{"formula": "fluorinated monoclinic HfO2(-111) surface (18.3 F/nm²)", "case": "B atom (bonded to 3 F, and to F of the surface) of intact adsorbed BF3, θ = 0.76 nm⁻²", "xc": "PBEsol ΔSCF on r2SCAN+rVV10 geometries", "remark": "its lab check passed, but had no case like this; the surface is metastable, as it has a lower form; a bond of the surface opens", "B 1s binding energy (referenced to the vacuum level of the adsorbate-free surface, calibrated to one measured line) [eV]": 201.32}
{"formula": "bare Ir(111)", "case": "B atom (bonded to 3 C, and to 3 Ir of the surface) of intact adsorbed BMe3, coverage 0.98 per nm²", "xc": "PBEsol ΔSCF on r2SCAN+rVV10 geometries", "remark": "its lab check passed, but had no case like this; at best metastable, as a reacted form is lower", "binding energy of the B 1s photoemission line (zero at the Fermi level, calibrated using one measured line) [eV]": 189.32}